We ran HSE03 on MoTiW2S8 (Pmm2) and found that its computed band gap is 0.00 eV.
When PtRh2Cu (I-4m2) is calculated with HSEsol, the density of states within about 0.2 eV of the Fermi level is 0.526 states/eV per atom and the mean Fermi velocity is 4.730 10⁵ m/s.
When RuP (Cmcm) is calculated with rev-vdW-DF2, the density of states within about 0.2 eV of the Fermi level is 0.517 states/eV per atom and the mean Fermi velocity is 5.264 10⁵ m/s.
When Mo3TiSi2 (Fmm2) is calculated with HSE06 hybrid DFT, the density of states within about 0.4 eV of the Fermi level is 0.597 states/eV per atom, the highest zone-centre vibration of the computed cell is 478.6 cm⁻¹ and the energy of mixing from Ti2Si and Mo2Si in the I4/mcm structure is -36.59 meV/atom.